Computed values

| Compound | Symmetry | Functional | Electronic DOS in a window of about ±0.4 eV centered on the Fermi energy [states/eV per atom] |
|---|---|---|---|
| HfTi5N6 | P-1 | DFT-LDA | 0.401 |